PBE predicts that a substitutional Cd impurity at the In site in rhombohedral InAlO₃ (R32) (1 out of 8) (remark: doubtful: it includes the strain energy of another functional's geometry) has a substitution energy of 2.32 eV.
PBE+D3(BJ) gives a substitutional Ga impurity at the Sn site in rhombohedral Au₅Sn (R32) (1 out of 4) (remark: doubtful: it includes the strain energy of another functional's geometry) a substitution energy of -0.16 eV.
PET-OMat-S+D3(BJ) (machine-learned potential) predicts that Bi substituting for Sb in Na3Sb (Cmcm) (under -1.2% of biaxial strain in the (11-20) plane, 1 in 8) has a substitution energy of 0.28 eV.
PBE predicts that a substitutional Si impurity at the Ga site (site 2 of 2) in trigonal Ga₂AlN₃ (P3m1) (1 out of 8) has a substitution energy of 0.31 eV.
PBEsol gives a substitutional Hf impurity at the Sc site in orthorhombic scandium tantalate (Pnc2) (1 out of 4) (remark: doubtful) a substitution energy of 1.25 eV.
PBE predicts that Ga substituting for Al (next to 8 Al, 1 Nb, 1 Ti and 2 W) in TiNbW2Al12 (Fmmm) (1 in 24) (remark: doubtful: it includes the strain energy of another functional's geometry) has a substitution energy of 0.26 eV.
PBEsol predicts that In substituting for Hg in CdHgSSe (R3m) (under -1.5% of biaxial strain in the (0001) plane (on the ordered crystal's own axes), 1 in 7) has a substitution energy of -0.36 eV.
PBE predicts that a substitutional Sn impurity at the As site (site 2 of 2) in trigonal In₆P₃As₂Sb (P3m1) (1 out of 6) (remark: doubtful: it includes the strain energy of another functional's geometry) has a substitution energy of 1.29 eV.
PBE predicts that a substitutional Ta atom in fcc scandium (1 out of 27) (remark: doubtful: it includes the strain energy of another functional's geometry) has a substitution energy of 0.42 eV.
PBE predicts that N substituting for C (site 3 of 6) in TaSi5C6 (P3m1) (1 in 24) has a substitution energy of -0.73 eV.
PET-MAD-S 1.6 (machine-learned potential) gives a substitutional Ge impurity at the Sb site in trigonal Bi₂SbSe₃ (P3̄m1) (1 out of 4) a substitution energy of -0.11 eV.
PET-MAD-S 1.6 (machine-learned potential) predicts that a substitutional N impurity at the Se site in orthorhombic Pb₂SSe (Pmmn) (1 out of 8) has a substitution energy of 3.07 eV.
LDA predicts that Sb substituting for Te (site 3 of 4) in MoSTe (P3m1) (1 in 12) (remark: doubtful: it includes the strain energy of another functional's geometry) has a substitution energy of 0.95 eV.
PBEsol predicts that a substitutional I impurity at the Br site in tetragonal PbFBr (P4/nmm) (1 out of 8) has a substitution energy of 0.54 eV.
RPBE predicts that a substitutional N impurity at the O site (next to 1 Hf and 2 W) in orthorhombic HfW₂TiO₈ (Cmmm) (1 out of 16) (remark: doubtful: it includes the strain energy of another functional's geometry) has a substitution energy of 2.63 eV.
PBE predicts that a substitutional N impurity at the S site in 2H-zinc sulfide (1 out of 18) has a substitution energy of 3.25 eV.
PBEsol gives a substitutional Ge impurity at the N site (next to 3 Sc and 3 Y) in trigonal YSc₂N₃ (P3̄m1) (1 out of 12) a substitution energy of 6.34 eV.
LDA predicts that a substitutional N impurity at the C site (site 3 of 3) in moissanite-6H (silicon carbide) (1 out of 24) (remark: doubtful: it includes the strain energy of another functional's geometry) has a substitution energy of -0.93 eV.
PET-OMat-S (machine-learned potential) gives a substitutional Au impurity at the Pt site in orthorhombic IrPt (Pmmn) (1 out of 16) a substitution energy of 0.69 eV.
rSCAN predicts that a substitutional Sb impurity at the Sn site in L12 lanthanum tristannide (Pm3̄m) (1 out of 24) has a substitution energy of -0.15 eV.
PBEsol predicts that a substitutional Bi impurity at the Ta site in rhombohedral W₂CTa (R3̄m) (1 out of 7) has a substitution energy of 1.63 eV.
LAK gives Hf substituting for Nb in A15 Nb3Al (Pm-3n) (1 in 24) (remark: doubtful: it includes the strain energy of another functional's geometry) a substitution energy of 0.11 eV.
rev-vdW-DF2 gives Sn substituting for In in Sc5InN6 (P-3m1) (1 in 4) (remark: doubtful: it includes the strain energy of another functional's geometry) a substitution energy of 0.54 eV.
PBEsol predicts that a substitutional Ru impurity at the Ir site in rhombohedral IrCo₃GeSi₃ (R3) (1 out of 4) has a substitution energy of -0.01 eV.